Simulation summary

compound  system  functional  remark  result
perovskite SrTiO3 with 1 V_Ti + 2 V_O per 4 f.u.  lowest-energy config. found, stress = 0, SG P1, pseudocubic a ≤ b ≤ c, single domain, 0 K, const. strain  r2SCAN+rVV10 with PBEsol's Born charges and ε∞  this method missed its lab check; functionals disagree on whether it's polar; the cell is polar, so this may be a frozen ferroelectric's response; omits the quantum motion that keeps real SrTiO3 non-polar  mean static permittivity 37.5; static permittivity along a 30.9; static permittivity along b 22.0; static permittivity along c 59.7
tetragonal (P42/nmc) ZrO2 with Ba on 3.12% of the cation sites and compensating vacancies on 1.56% of the O sites  clamped to the polar phase's (001) plane at 0% biaxial strain, in its own lowest orientation, one quasi-random Zr31BaO63 cell  DFT-LDA  the same calculation in r2SCAN+rVV10 missed its lab check; linear only in small fields  mean static permittivity (at fixed strain) 47.9; static permittivity normal to the film (at fixed strain, with its fourfold axis in the film's plane) 59.3; lowest principal static permittivity (at fixed strain) 22.6; middle principal static permittivity (at fixed strain) 54.1; highest principal static permittivity (at fixed strain) 67.0